DFT results

crystal, theory, remark, thermochemical threshold at 0 K [eV]
gas-phase dissociative electron attachment e⁻ + CuCl(SMe2) → Cu(SMe2)⁻ (as loosely held pieces) + Cl, PBE0-D3(BJ)//ωB97X-D3(BJ), not checked against measurements; a ground state's spin is unsure, 4.07